Computed values

We ran r2SCAN on the (201) surface of Ti4NbC4 (C2/m) and found that its surface energy is 2.36 J/m².
We ran r2SCAN on AlAcO3 (Pm-3m) and found that its electron-phonon coupling λ with 0.05 electrons per atom in r2SCAN is 0.255, its logarithmic mean energy of the phonons that couple with 0.05 electrons per atom in r2SCAN is 23.0 meV, its superconducting temperature by anisotropic theory with 0.05 electrons per atom in r2SCAN is 0.0 K and its superconducting temperature with 0.05 electrons per atom in r2SCAN is 0.0 K.
We ran HSE06, with r2SCAN's spin-orbit correction on InGeSe (R-3m) (wavelength: 850, thickness: 600, diameter: 5, bias: 1.2, gap: HSE06, bands: hse06, electron mobility: 270) (remark: with an input set by hand) and found that its calculated band gap in the photodiode is 0.73 eV.
We ran r2SCAN+rVV10 on elemental rhodium (Fm-3m) and found that its energy of formation is 0.00 eV per atom.
When Sn5SbTe4 (R-3m) is calculated with r2SCAN+rVV10, from the optical spectrum, the plasma energy of the free electrons is 3.65 eV.
When pyrochlore samarium zirconate is calculated with r2SCANh, the density is 6.63 g/cm³ and the energy above competing phases is -4 meV/atom. When it is measured, the density is 6490 kg/m³.
We ran r2SCAN with the coupling to phonons on Al8Ag (I4/mmm) and found that its Sommerfeld coefficient γ in r2SCAN, with any correction for spin-orbit coupling is 9.46 mJ/(mol K²).
When InAsO3 (R3m) is calculated with r2SCAN, the density is 5.07 g/cm³, the energy above competing phases is 39 meV/atom and the cohesive energy is 4.28 eV/atom.
When a (0 1 0)-oriented monoclinic aluminum orthoniobate surface is calculated with r2SCAN, the surface energy is 1.05 J/m².
When the (110) surface of BaAg3Al5 (Cmcm) is calculated with r2SCAN (remark: perhaps lowered by a distortion), the surface energy is 0.97 J/m².
When a (2 1 1)-oriented SnGa4Sb2Se surface (I-4) is calculated with r2SCAN+rVV10, the surface energy is 0.67 J/m².
We ran G0W0 from r2SCAN (with r2SCAN's spin-orbit coupling added) on ordered Ga0.25Al0.75N (Pmn21) and found that its calculated least direct gap by G0W0 with spin-orbit coupling is 5.61 eV and its calculated excess of the least direct gap over the band gap by G0W0 with spin-orbit coupling is 0.00 eV.
We ran r2SCAN+U on Cr5O12 (Pbcn) and found that its volume is 11.9 Å³ per atom.
We ran r2SCAN on Rb2PbO3 (Pnma) and found that its density is 5.79 g/cm³, its energy above competing phases is -44 meV/atom and its cohesive energy is 3.49 eV/atom. Experiment gives it a density of 5.84 g/cm³ (single crystal, X-ray density, X-ray diffraction).
When 6H-carborundum (P63mc) is calculated with G0W0 from r2SCAN, the electrons' onset of fast impact ionisation by G0W0 is 8.85 eV, the calculated band gap by G0W0, as the ionisation rates use it is 3.26 eV, the holes' onset of fast impact ionisation by G0W0 is 6.9 eV and the lifetime of electrons 15 eV above the conduction bottom by G0W0 is 1.12 fs. When it is measured, the band gap is 2.86 eV (α (mainly 6H), 298 K).
We ran r2SCAN on HgZn2S3 (Fdd2) (gap: own, wavelength: 589, thickness: 500) and found that its calculated height of the onset of absorption above the band gap is 0.03 eV, its calculated Kane energy of the transition across the least direct gap is 5.52 eV, its refractive index at 589 nm is 2.76 and its birefringence at 589 nm is 0.041.
We ran r2SCANh on Ga2InTe3 (C2/m) and found that its net moment is 0.00 μB per atom.
When AuCd3 (P63cm) is calculated with r2SCAN, the density is 10.65 g/cm³, the energy above competing phases is -16 meV/atom, the cohesive energy is 1.83 eV/atom and the states at Fermi level is 0.20 per eV per atom. In the lab, it shows a density of 10.88 g/cm³ (Cu3P type, X-ray density, X-ray diffraction).
When a (2 0 1)-oriented Hf3P surface (P42/n) is calculated with r2SCAN, the surface energy is 2.12 J/m².
We ran r2SCAN on HfCa6S8 (Fm-3m) and found that its lattice thermal conductivity along a at 300 K by the Boltzmann equation in r2SCAN is 5.45 W/(m K), its lattice thermal conductivity along b at 300 K by the Boltzmann equation in r2SCAN is 5.45 W/(m K), its lattice thermal conductivity along c at 300 K by the Boltzmann equation in r2SCAN is 5.45 W/(m K), its free path beyond which half of the heat is carried at 300 K by the Boltzmann equation in r2SCAN is 26.8 nm, its mean lattice thermal conductivity with one isotope of each element at 300 K by the Boltzmann equation in r2SCAN is 5.54 W/(m K) and its share of the heat-carrying phonons' scattering that is by four-phonon collisions at 300 K by the Boltzmann equation in r2SCAN is 6.3 %.
We ran r2SCAN on Zr3Ru4In (R-3m) and found that its energy of formation is -0.63 eV per atom.
We ran r2SCAN on InBaGeF (P3m1) (temperature: 300, grain: 20) and found that its lattice thermal conductivity in its best direction at 300 K by the Boltzmann equation in r2SCAN is 1.90 W/(m K), its mean lattice thermal conductivity with one isotope of each element at 300 K by the Boltzmann equation in r2SCAN is 1.61 W/(m K), its share of the heat-carrying phonons' scattering that is by four-phonon collisions at 300 K by the Boltzmann equation in r2SCAN is 26.0 %, its free path beyond which half of the heat is carried at 300 K by the Boltzmann equation in r2SCAN is 14.3 nm, its lattice thermal conductivity along a at 300 K by the Boltzmann equation in r2SCAN is 1.90 W/(m K) and its lattice thermal conductivity along b at 300 K by the Boltzmann equation in r2SCAN is 1.90 W/(m K).
We ran HSE06 on AlTa2O6 (P42/mnm) and found that its net moment is 0.00 μB per atom.
We ran r2SCAN on Pd12ULi6 (R-3) and found that its density is 9.12 g/cm³, its energy above competing phases is 37 meV/atom, its cohesive energy is 3.79 eV/atom and its states at Fermi level is 0.30 per eV per atom.